First-principles data

orthorhombic KBaSb in Pnma by HSE06 → calculated min. direct gap 1.45 eV